Computed values

Formula, System, Functional, Remark, Result
reaction Al(C2H5)2(Cp)* → Al(C2H5)2* + (Cp)* on Al/Co-terminated CoAl(110), -, harmonic transition-state theory on optB88-vdW//rev-vdW-DF2, the same calculation in rev-vdW-DF2 missed its lab check on barriers; the program warned about an electronic state; no saddle was found on the path, "log10 of the forward rate constant in s⁻¹ at 200 °C 10.6; log10 of the forward rate constant in s⁻¹ at 300 °C 11.4; log10 of the forward rate constant in s⁻¹ at 400 °C 12.0; log₁₀(k_−1/s⁻¹), reverse step, per site with θ = 1 for each reacting adsorbate, T = 300 °C 12.3; log10 of the reactive uptake coefficient per gas-surface collision at T = 300 °C 0.0"
SiH2OCH(CH2N(CH3)2)(CH3)* → SiH2* + dmap* on the Ni/Si-terminated NiSi(111) surface, dmap: 1-dimethylamino-2-propoxide, harmonic transition-state theory on RPBE//rev-vdW-DF2, -, "log10 of the forward rate constant in s⁻¹ at 200 °C 12.2; log10 of the forward rate constant in s⁻¹ at 300 °C 12.3; log10 of the forward rate constant in s⁻¹ at 400 °C 12.4; log₁₀(k_−1/s⁻¹), reverse step, per site with θ = 1 for each reacting adsorbate, T = 300 °C 5.2"
conversion of adsorbed NH2 and adsorbed oxygen into adsorbed NH and adsorbed OH on Ru(10-11), -, harmonic transition-state theory on RPBE//rev-vdW-DF2, "the barrier may be too low, as DFT didn't follow the whole path", "common logarithm of the rate constant of the forward reaction in s⁻¹ per site, at 200 °C and unit coverages 3.6; common logarithm of the rate constant of the forward reaction in s⁻¹ per site, at 300 °C and unit coverages 5.2; common logarithm of the rate constant of the forward reaction in s⁻¹ per site, at 400 °C and unit coverages 6.3; log₁₀(k_−1/s⁻¹), reverse step, per site with θ = 1 for each reacting adsorbate, T = 300 °C 5.8"
reaction Ni(tmeda)Cl* + AlH(CH3)2Cl* → Ni(tmeda)(CH3)Cl* + AlH(CH3)Cl* on Al/Ni-terminated NiAl(110), tmeda: tetramethylethylenediamine, harmonic transition-state theory on RPBE//rev-vdW-DF2, "only an estimate, as no saddle converged; further bonds break past the saddle", "common logarithm of the rate constant of the forward reaction in s⁻¹ per site, at 200 °C and unit coverages -4.0; common logarithm of the rate constant of the forward reaction in s⁻¹ per site, at 300 °C and unit coverages -1.0; common logarithm of the rate constant of the forward reaction in s⁻¹ per site, at 400 °C and unit coverages 1.1"